DFT results

Task: estimate the SOGGA result for Ga₃LaN₆Y₂ (C2, no. 5).
Answer: average volume per atom 14 Å^3/atom

Task: estimate the DFT-HSE06 result for F substituting for O in RaBiO2I (C2/c) (1 in 12).
Answer: ΔE_sub -0.3 eV

Task: estimate the DFT-HSE06 result for the (11-20) surface of CaLaPTe (R3m, no. 160) (t_film = 10.8 Å).
Answer: calculated bandgap energy 1.3 eV

Q: What does DFT-PBEsol give for Co₃Ni₄ (I4/mmm, no. 139)?
A: The E_form is 0.0 eV per atom.